Simulation summary

Crystal & Symmetry & System & Theory & Result \\
\hline
trigonal Nb$_3$MoSe$_2$Te$_6$ & P3m1 & -1.5% uniaxial deformation along [1$\bar{1}$00] & rev-vdW-DF2 & density of states within about 0.4 eV of the Fermi level 0.691 states/eV per atom; energy relative to the unstrained cell 1.601 meV/atom; uniaxial stress, positive in tension -1.203 GPa \\
rhombohedral MgVN$_2$ & R$\bar{3}$m & FM & v2-sregTM & density of states within about 0.4 eV of the Fermi level 0.357 states/eV per atom; spin polarisation near the Fermi level 37.32 %; largest spin moment on one atom 0.724 μB \\